RhSi [P213, #198], disorder due to antisite defects, long-range order parameter 0.75, where 1 is ordered and 0 random, atoms at rest, averaged over directions by r²SCAN + Kubo-Greenwood on PBEsol geometries (remark: not checked against measurements; the true value may be far higher, owing to localization; may be somewhat high, as the method gives the perfect crystal a resistivity too; the host has few or slow carriers, so it may be off severalfold; the lattice partly rebuilt itself on relaxing; not fully relaxed) -> ρ0 323 μΩ·cm
overlayer of OH on Al-terminated Al3Ta(110), 1.4 nm² cell by rev-vdW-DF2 (remark: not checked against measurements) -> mean formation energy per adsorbate at 0.7 per nm², against H2O(g) and H2(g) -1.46 eV, mean formation energy per adsorbate at 2.2 per nm², against H2O(g) and H2(g) -1.49 eV, mean formation energy per adsorbate at 4.3 per nm², against H2O(g) and H2(g) -1.46 eV